Compound & Symmetry & Case & Method & Remark & Result \\
\hline
interstitially incorporated Re in amorphous Ni50Ta50 & - & relaxed from the largest voids, mean over sites & r2SCAN & a learned potential made the glass & QTAIM charge of Re at the equilibrium position -0.98 e; volume of the Bader basin of Re at its resting site 18.8 Å^3; magnetic moment of Re at its equilibrium site 0 μ_B; first-neighbour distance of the Re atom at its local energy minimum 2.47 Å \\
gas-phase reaction Rh(Me-amd)(CO)2 + F → Rh(CH3NC(CH2)NCH3)(CO)2 + HF & - & Me-amd: N,N'-dimethylacetamidinate & r2SCAN-D4//ωB97X-D3(BJ) & the same calculation in ωB97M-V missed its lab check on transition metals' reaction enthalpies & enthalpy change of the reaction at 298 K -177.6 kJ mol⁻¹ \\
the reaction NH* → H* + N* on Si/Ti-terminated Ti5Si3(0001) & - & - & harmonic transition-state theory on r2SCAN+rVV10//rev-vdW-DF2 & the same calculation in rev-vdW-DF2 missed its lab check on barriers; run without spin, with rev-vdW-DF2's change with spin added; the program warned about an electronic state; an adsorbed atom has sunk below the surface & log10 of the reverse rate coefficient in s⁻¹ per surface site at 300 °C, for unit coverages of the reacting species -20.1 \\
clean Co(0001) & - & surface Co atom (bonded to 9 Co, and to Cl and Ta of the adsorbate; 0.1 Å above the adsorbate-free surface's top heavy atom) beside the adsorbed product of the step TaCl5 → TaCl4* + Cl*, coverage 1.19 per nm² & r2SCAN+rVV10 & the product may have lower forms & length of the shortest cobalt–cobalt bond 2.43 Å; Co-Co bond length (max) 2.50 Å; Co(surface)-Cl(adsorbate) bond distance 2.53 Å; Co(surface)-Ta(adsorbate) bond distance 3.08 Å \\
zinc-blende GaP & F-43m & S on P's site next to Zn on Ga's site, in its lowest form at each charge & HSE06 & not checked against measurements & P_min (q = 0), lowest principal value of the elastic dipole tensor Pij (P > 0 for expansion) 0.0 eV; median of the three elastic dipole tensor eigenvalues for the defect with charge 0 (positive when the crystal tends to expand) 0.3 eV; elastic dipole tensor, max. principal value (q = 0, > 0 for expansion) 0.3 eV \\
amorphous 2:1:1 indium-gallium-zinc oxide & - & In atom (bonded to 5 O; 3.11 Å from the defect) at an O vacancy holding two H (charge 0; as two H on metals; the missing O was bonded to 3 In; nearest metals In at 1.9 Å, In at 2.1 Å, In at 2.3 Å, In at 3.1 Å and Ga at 3.4 Å) & r2SCAN & such values missed their lab check, which had only other elements; a learned potential made the glass & C_Q(¹¹⁵In) 80 MHz; quadrupolar asymmetry parameter ηQ 0.64 \\
O interstitial near the Al2O3/GaN(0001) interface & - & 0.0 Å into the GaN from interface 2, the N face, (000-1), of GaN against Al2O3, bonded to 3 Ga at charge +2, bonded to 3 Al at charge -2 & HSE06 & one site in one model; its depth differs with its charge; this method missed its lab check; includes rebonding & offset ΔQ of the potential energy minima in the configuration coordinate diagram, 0/-2 15.2 amu^½ Å \\
Mg1 Se8 Zn7 & F-43m & interstitial N (N_i), an ordered alloy & r2SCAN with HSE06 band edges & a lower state may be missing; such peaks were too low in GaN & PL band maximum ħω_max for radiative capture of a VBM hole in charge state -1 0.91 eV \\
bare α-Al2O3(0001) & - & intact adsorbed SiF2, coverage 0.73 per nm² & r2SCAN on r2SCAN+rVV10 geometries & partly dissociated, with a bond stretched by over 18%; at best metastable, as a reacted form is lower & change in the vacuum energy level from the adsorbate-free to the adsorbate-covered surface 0.25 eV \\
monoclinic hafnia & - & N-on-O substitution paired with an Y-on-Hf substitution (N_O–Y_Hf), charge -1, spin 1/2, on the O site with 4 Hf at a mean 2.20 Å, about C1 symmetry, nucleus: O with 2 Hf at 2.00 to 2.08 Å and 1 Y at 2.16 Å, 2.67 Å from the atom with the most spin & PBEsol on HSE06 geometries & this charge is never the stable one & isotropic part of the ¹⁷O hyperfine tensor -5.92 MHz; ¹⁷O dipolar hyperfine coupling T (A∥ = a_iso + 2T) -5.79 MHz; ¹⁷O quadrupole coupling constant -1.06 MHz; local spin population from Voronoi analysis 0.035 electrons \\
intermediate in the aqueous cleavage of the Si-H bond of Si(OH)3-H by water (helped by H3PO4) & - & 3 further explicit waters, etchant at 1 mol/L, associative path; at this point: adduct & ωB97M-V/SMD//B3LYP-D4 & - & Wiberg bond index of the Si–H bond to the leaving group 0.84; IAO partial charge of the central Si 1.63 e; intrinsic atomic orbital (IAO) charge of the departing hydrogen -0.21 e \\
zinc-blende ZnS(110), with one H2S for each top Zn, a third of them split into SH and H & - & band of the S-H stretch of weakly hydrogen-bonded SH2 bonded to Zn (the higher in wavenumber of 2 such; one mode per cell) at the reacting site before the step S-H* + MoO2Cl2 → S-MoO2Cl* + HCl, 1.2 nm² cell & PBEsol & - & harmonic wavenumber 2203 1/cm \\
near-interface O vacancy in a-SiO2/β-Ga2O3(-201) & - & 1.0 Å into the β-Ga2O3 from interface 1, at a site bonded to 3 Ga & r2SCAN & one site in one model; a metastable level in HSE06; the same calculation in HSE06 missed its lab check & (+2/+1) charge transition level above the VBM of β-Ga2O3 1.68 eV; (+1/0) charge transition level above the VBM of β-Ga2O3 1.40 eV \\
diamond-cubic germanium & Fd-3m & substitutional Pt atom (Pt_Ge), at the measured lattice, charge +1, spin 1/2, about C3v symmetry & r2SCAN on HSE06 geometries & sensitive to the k-mesh & spin population summed over all Ge atoms 0.77 electrons; spin population summed over all Pt atoms 0.23 electrons \\
hafnium monocarbide & Fm-3m & Mg-on-Hf substitution (Mg_Hf) & r2SCAN & not checked against measurements & solution energy of Mg relative to bulk Mg and bulk Hf 4.66 eV \\
amorphous 4:1:1 indium-gallium-zinc oxide & - & In atom (bonded to 5 O at 2.10 to 2.18 Å), defect-free, quenched sample 5 & LAK on r2SCAN geometries & such values missed their lab check, which had only other elements; a learned potential made the glass & C_Q(¹¹⁵In) -162 MHz \\
the reaction MoO2Cl2* + H* → MoO2Cl* + HCl* on Si-terminated Mo3Si(110) precovered with 14.8 H per nm² & - & 1.35 nm² cell & harmonic transition-state theory on rev-vdW-DF2 & this method missed its lab check on clean surfaces' barriers; the layer rearranges into a higher form than its reference, and a lower one may exist; an adsorbed state may be short-lived; may be too fast, as any rise to the separated fragments isn't counted & log10(kf/s⁻¹) at 200 °C, per site at unit coverages 3.9; log10(kf/s⁻¹) at 300 °C, per site at unit coverages 5.7; log10(kf/s⁻¹) at 400 °C, per site at unit coverages 6.9 \\
the aqueous equilibrium [Hf(OH)4(H2O)2] + C4H4O4 + H2O ⇌ [Hf(C4H2O4)(OH)2(H2O)5] & - & ligand, in any protonation state: maleate & PBE0-D3(BJ)/SMD//B3LYP-D4 with no outer waters & not checked against measurements, and ωB97M-V/SMD's mean absolute error on binding constants is 9.3 log units & log Keq at 25 °C 2.7 \\
B-tantala & C2/c & Ti-on-Ta substitution (Ti_Ta) & r2SCAN with HSE06 band edges & this method missed its lab check on levels & no-phonon line energy for electron trapping by the defect in charge state 0 3.90 eV; relaxation energy for electron capture in charge state 0 1.14 eV; average vibrational quantum for electron capture by a centre of charge 0 54 meV; lower bound on the Huang–Rhys factor S for electron capture in charge state 0 21.1; classical electron capture barrier ΔEb (initial charge 0) 1.67 eV; emission bandwidth at 300 K for electron capture by a center of charge 0 0.66 eV \\
gas-phase ion-pair formation e⁻ + ScCl2(OSiMe3) → ScCl2⁺ + OSiMe3⁻ + e⁻ & - & - & ωB97M-V//ωB97X-D3(BJ) & not checked against measurements & thermodynamic threshold (T = 0 K) 10.03 eV \\
CH2CNCCH* → CHCN* + CH2C* on Co/Si-terminated CoSi2(110) & - & - & RPBE//rev-vdW-DF2 & the barrier may be far too high, as the path may not begin at the reactant's lowest pose & Ea from the adsorbed reactant 1.25 eV; transition-state energy referenced to the vapor-phase reactant -1.35 eV \\
tungsten & Pm-3n & I_i migration & r2SCAN + harmonic transition-state theory & not checked against measurements; the small cell strains the interstitial, raising its energy; the small cell strains the saddle, raising its energy; most of the impurity would be trapped at vacancies, so a measured diffusivity would be lower & log10 of the diffusion coefficient in m²/s at 100 °C -17.3; log10 of the diffusion coefficient in m²/s at 400 °C -12.7; log10 of the diffusion coefficient in m²/s at 800 °C -10.6; effective activation energy of diffusivity, −kB d(ln D)/d(1/T), at 400 °C 0.76 eV; log10 D0 (D0 in m²/s, T = 400 °C) -7.0 \\
amorphous 3:1:1 indium-gallium-zinc oxide & - & O atom (bonded to 2 In and 1 Zn at 1.92 to 2.22 Å), defect-free, quenched sample 5 & LAK on r2SCAN geometries & such values missed their lab check; a learned potential made the glass & ¹⁷O C_Q 5.01 MHz \\
TiN(001)/monoclinic ZrO2(010)/TiN(001) capacitor & - & Zr atom (bonded to 4 O at 2.02 to 2.17 Å and 1 N at 2.22 Å; 2.0 Å from the defect's centre; 2.3 Å into the monoclinic ZrO2(010) from the electrode's outer plane) at an O vacancy (2.0 Å into the monoclinic ZrO2(010) from the electrode's outer plane) in a stack & LAK ΔSCF on r2SCAN geometries & atoms' shifts narrowly missed their lab check; one small model of the interface; the stack has a lower, rebuilt form; the stack's own moments are left out; a final state screened by an electron from the metal, up to 1 eV under the poorly screened one; the oxide's binding energies are probably too high & Zr 3d XPS binding energy difference (solid vs. Fermi level minus gas-phase ZrF4 vs. vacuum level) -9.88 eV \\